{"compound": "GeHf3O8", "space_group": "P2/m, no. 10", "method": "DFT-HSE06", "calculated band gap [eV]": 4.21}